Computed values

Calculations on an O atom (bonded to 4 In; 3.82 Å from the defect) at interstitial H (charge +1; as a hydroxyl; nearest metals In at 2.6 Å, Zn at 2.6 Å, In at 2.7 Å, In at 3.1 Å and In at 3.2 Å) in amorphous In-Zn oxide (In:Zn = 2:1) with DFT (r2SCAN) (remark: not checked against measurements; a learned potential made the glass; includes a lasting rearrangement of the glass; without the cell's charged background, about 0.2 eV higher per unit of positive charge; with the core hole its sign may differ) yield an initial-state oxygen 1s core-electron binding energy minus its mean value in the film without defects of 0.27 eV and an initial-state ΔBE(O 1s) vs. the same atom without the defect of -0.01 eV.
Calculations on the Mo(CO)* → Mo* + CO* step on silicon-terminated tetragonal MoSi2(112) with optB88-vdW//rev-vdW-DF2 (remark: the same calculation in rev-vdW-DF2 missed its lab check; the top lies below the separated reactants or products) yield a transition-state energy relative to the adsorbed reactant of 1.18 eV.